Calculated properties

Calculations on CdPbBr₆ (space group No. 148) with r2SCAN meta-GGA yield a mean atomic volume of 31 Å³ per atom.
Calculations on ordered In₀.₇₅Ga₀.₂₅As (space group No. 160) with DFT (PBEsol) yield a mean atomic volume of 27 Å³ per atom.
Calculations on ordered Zr₀.₅Ti₀.₅Si₂ (space group No. 12) with r2SCAN meta-GGA yield a mean atomic volume of 15 Å³ per atom.
Calculations on ordered In₀.₄Ga₀.₄Al₀.₂As (space group No. 160) with BEEF-vdW yield a mean atomic volume of 26 Å³ per atom.